orthorhombic HfFeB2 (space group No. 62) by r2SCAN → mean Bader charge (Hf) 1.77 e, mean Bader charge (Fe) -0.08 e, mean Bader charge (B) -0.85 e
monoclinic BiSiF7 (space group No. 4) by r2SCAN → mean Bader charge (Bi) 2.38 e, mean Bader charge (Si) 3.42 e, mean Bader charge (F) -0.83 e
orthorhombic TiPd3Au4 (space group No. 71) by r2SCAN → mean Bader charge (Ti) 1.63 e, mean Bader charge (Pd) -0.24 e, mean Bader charge (Au) -0.23 e
Rb2FeSe2 (space group Ibam) by r2SCAN+rVV10 → mean Bader charge (Rb) 0.78 e, mean Bader charge (Fe) 0.86 e, mean Bader charge (Se) -1.21 e
monoclinic Mo2Pd3Pt4 (space group No. 12) by r2SCAN → mean Bader charge (Mo) 1.22 e, mean Bader charge (Pd) -0.16 e, mean Bader charge (Pt) -0.49 e
tetragonal Sc2MgCrC (space group No. 123) by r2SCAN → mean Bader charge (Sc) 1.38 e, mean Bader charge (Cr) -0.62 e, mean Bader charge (C) -2.19 e
sibirskite (CaBO2(OH)) by r2SCAN → mean Bader charge (Ca) 1.64 e, mean Bader charge (H) 0.63 e, mean Bader charge (B) 2.41 e, mean Bader charge (O) -1.56 e
Y4CuAg2Zn (space group R-3m) by r2SCAN → mean Bader charge (Y) 1.55 e, mean Bader charge (Cu) -1.52 e, mean Bader charge (Ag) -1.67 e, mean Bader charge (Zn) -1.33 e
Y6IrS5 (space group C2/m) by r2SCAN → mean Bader charge (Y) 1.77 e, mean Bader charge (Ir) -2.65 e, mean Bader charge (S) -1.60 e
monoclinic Cu5(SeO3)4Cl2 (space group No. 14) by r2SCAN+U → mean Bader charge (Cu) 1.23 e, mean Bader charge (Se) 2.09 e, mean Bader charge (Cl) -0.57 e, mean Bader charge (O) -1.12 e
orthorhombic zirconium phosphate tungstate (Zr2WO4(PO4)2) (space group No. 60) by r2SCAN → mean Bader charge (Zr) 2.82 e, mean Bader charge (W) 3.02 e, mean Bader charge (P) 3.92 e, mean Bader charge (O) -1.37 e
Sr12Ga6Sn (space group Im-3) by r2SCAN → mean Bader charge (Sr) 1.17 e, mean Bader charge (Ga) -1.66 e, mean Bader charge (Sn) -2.66 e
tetragonal Sc5CuGa4 (space group No. 123) by r2SCAN → mean Bader charge (Sc) 1.40 e, mean Bader charge (Cu) -1.45 e, mean Bader charge (Ga) -1.39 e
Bi2PtO4 (space group P4/ncc) by r2SCAN → mean Bader charge (Bi) 1.84 e, mean Bader charge (Pt) 0.87 e, mean Bader charge (O) -1.14 e
orthorhombic MgInSn2Se5 (space group No. 36) by r2SCAN+rVV10 → mean Bader charge (Mg) 1.67 e, mean Bader charge (In) 1.08 e, mean Bader charge (Sn) 1.01 e, mean Bader charge (Se) -0.95 e
Ga5AlSn (space group P4/mmm) by r2SCAN → mean Bader charge (Ga) -0.16 e, mean Bader charge (Al) 0.72 e, mean Bader charge (Sn) 0.07 e
monoclinic Ag2Au5Al2 (space group No. 12) by r2SCAN → mean Bader charge (Ag) 0.13 e, mean Bader charge (Au) -0.80 e, mean Bader charge (Al) 1.86 e
YZrTaN3 (space group P21/m) by r2SCAN → mean Bader charge (Y) 1.90 e, mean Bader charge (Zr) 2.02 e, mean Bader charge (Ta) 1.64 e, mean Bader charge (N) -1.85 e
tetragonal Mg5Cu (space group No. 123) by r2SCAN → mean Bader charge (Mg) 0.46 e, mean Bader charge (Cu) -2.29 e
orthorhombic Sc11Pd4Ag9 (space group No. 65) by r2SCAN → mean Bader charge (Sc) 1.56 e, mean Bader charge (Pd) -1.48 e, mean Bader charge (Ag) -1.24 e
orthorhombic Am4Pd3Cu (space group No. 25) by r2SCAN → mean Bader charge (Am) 1.03 e, mean Bader charge (Pd) -1.13 e, mean Bader charge (Cu) -0.75 e
BaRh2In2 (space group P4/nmm) by r2SCAN → mean Bader charge (Ba) 1.27 e, mean Bader charge (Rh) -0.93 e, mean Bader charge (In) 0.29 e
monoclinic Ba5Ca (space group No. 12) by r2SCAN → mean Bader charge (Ba) 0.21 e, mean Bader charge (Ca) -1.04 e
tetragonal TiMnCo2Pt2Al2 (space group No. 115) by r2SCAN → mean Bader charge (Ti) 1.52 e, mean Bader charge (Mn) 0.79 e, mean Bader charge (Co) -0.51 e, mean Bader charge (Pt) -2.57 e, mean Bader charge (Al) 1.92 e
orthorhombic Ca2InAlSe5 (space group No. 36) by r2SCAN+rVV10 → mean Bader charge (Ca) 1.53 e, mean Bader charge (In) 1.24 e, mean Bader charge (Al) 2.23 e, mean Bader charge (Se) -1.31 e
orthorhombic Sc6Fe2In (space group No. 71) by r2SCAN → mean Bader charge (Sc) 1.15 e, mean Bader charge (Fe) -2.24 e, mean Bader charge (In) -2.40 e
tetragonal ordered ScZrSb0.5As0.5 (space group No. 107) by r2SCAN → mean Bader charge (Sc) 1.45 e, mean Bader charge (Zr) 0.54 e, mean Bader charge (Sb) -1.99 e, mean Bader charge (As) -1.98 e
TiNiRhGe (space group I-4m2) by r2SCAN → mean Bader charge (Ti) 1.44 e, mean Bader charge (Ni) -0.26 e, mean Bader charge (Rh) -0.94 e, mean Bader charge (Ge) -0.24 e
triclinic V3OF11 (space group No. 1) by r2SCAN+U+rVV10 → mean Bader charge (V) 2.45 e, mean Bader charge (O) -0.79 e, mean Bader charge (F) -0.60 e
hexagonal Cu4AuZn (space group No. 191) by r2SCAN → mean Bader charge (Cu) 0.06 e, mean Bader charge (Au) -0.66 e, mean Bader charge (Zn) 0.41 e
monoclinic Y6GeSe5 (space group No. 12) by r2SCAN → mean Bader charge (Y) 1.71 e, mean Bader charge (Ge) -2.28 e, mean Bader charge (Se) -1.60 e
tetragonal BaPt2Ge2 (space group No. 139) by r2SCAN → mean Bader charge (Ba) 1.33 e, mean Bader charge (Pt) -1.01 e, mean Bader charge (Ge) 0.35 e